DFT results

[HSE06] TiGe₂O₆ (Pnnm, no. 58): calculated band gap = 3.0 eV
[r2SCANh] PdTi₇Si₁₆O₄₈ (P1, no. 1): volume = 12 Å³/atom